Within r²SCAN, YScAg2Ge2 in P3m1 is found to have an electronic density of states at the Fermi level N(E$_{F}$) of 0.12 per eV per atom.
RuZn4 in I4/m was studied in r²SCAN, where its electronic density of states at the Fermi level N(E$_{F}$) equals 0.27 per eV per atom.